Computed values

According to SevenNet-l3i5 (machine-learned potential), orthorhombic K3H2F (space group Immm, #71) has an average volume per atom of 21.7 A^3/atom. At the PET-OMAD-S (machine-learned potential) level, rhombohedral LiSnBr3 (space group R3c, #161) shows an average volume per atom of 28.3 A^3/atom. According to LDA, trigonal CdHgSSe (space group P3m1, #156) has an average volume per atom of 26.2 A^3/atom. At the r2SCAN+D3(BJ)-ATM level, Sc2ZrO (space group Cmmm) shows an average volume per atom of 17.4 A^3/atom. At the rev-vdW-DF2 level, InGa2Se3 (space group C2/m) shows an average volume per atom of 26.5 A^3/atom. According to PET-OMat-S (machine-learned potential), Zr2RuGa3 (space group P63/mmc) has an average volume per atom of 17.0 A^3/atom. According to PBEsol, monoclinic V3NiIr2 (space group C2/m, #12) has an average volume per atom of 12.8 A^3/atom. According to PBEsol, Mn2Ga2Ge (space group P-3m1) has an average volume per atom of 14.4 A^3/atom.